Calculated properties

adsorbate-free amorphous HfO₂, ligand transfer O* + COCl2 → O-COCl* + Cl*, which hands Cl to a top Hf atom (originally bonded to 5 O), 1.19 nm² surface cell / r²SCAN+rVV10 (remark: one patch of a glass that a learned potential made) / Bader charge of the reacting O atom in the activated complex: -1.24 e / Bader charge of the reacting Hf atom in the activated complex: 2.68 e / Bader charge of the reacting C atom in the activated complex: 1.49 e / Bader charge of the reacting Cl atom in the activated complex: -0.31 e